Calculated properties

CsKTl2I4 (space group P2/m) / r²SCAN + SOC / bandgap (r2SCAN, SOC included) 2.90 eV
K3CaPu2O6 (space group C2/m) / r²SCAN / minimum Pu–O interatomic distance 2.31 angstrom / minimum Ca–O interatomic distance 2.40 angstrom / minimum K–O interatomic distance 2.75 angstrom
V6MnFe (space group #123) / r²SCAN / minimum V–Mn interatomic distance 2.54 angstrom / dNN(V–V) 2.54 angstrom / minimum V–Fe interatomic distance 2.55 angstrom
K2Ga2O(PO4)2 (space group #2) / r²SCAN / Eg (r2SCAN, no SOC) 4.73 eV
IrGe2 (space group #64) / r²SCAN / PDOS(EF) of iridium 5d orbitals per eV per atom of Ir 0.40 / PDOS(EF) of germanium 4s orbitals per eV per atom of Ge 0.077 / PDOS(EF) of germanium 4p orbitals per eV per atom of Ge 0.20
Sr2ZnIn8 (space group #123) / r²SCAN / bare Drude plasma energy 5.42 eV / minimum Drude plasma frequency over polarization directions 4.78 eV / lowest-energy plasmon 11.14 eV / plasmonic quality factor −ε1/ε2 at 633 nm 1.4 / solar absorptance αs (opaque) 20 % / daylight transmittance of a 10 nm film 23 %
NbMnRh6 (space group #123) / r²SCAN / net magnetic moment μ 0.00 μB per atom
C9H18CoN3OS2 (space group #2) / r²SCAN+rVV10 / minimum H–C interatomic distance 1.09 angstrom / minimum N–O interatomic distance 1.19 angstrom / minimum N–C interatomic distance 1.48 angstrom / minimum N–Co interatomic distance 1.74 angstrom / minimum C–S interatomic distance 1.84 angstrom
YMgSe2 (space group #160) / HSE06 / max. abs. magnetic moment per Y atom (within atomic spheres) 0.33 μB
ScAu4 (space group #87) / r²SCAN / shear modulus of elasticity 43.6 GPa / Young's modulus 119 GPa / Poisson coefficient 0.36 / theoretical density 15.6 g/cc / bulk modulus 144 GPa / universal elastic anisotropy index 0.81
strontium diazenide (space group #136) / r²SCAN / electron DOS mass mde 3.2 m_e / Nc at 300 K 1.4e+20 cm^-3 / splitting between the lowest CB and the next like-spin CB 0.09 eV / effective mass of a hole (m*h) 2.0 m_e / mh* (DOS) 6.1 m_e / VB effective density of states at 300 K 3.8e+20 cm^-3
Na2HAt (space group #129) / r²SCAN / conduction-band effective mass 0.49 m_e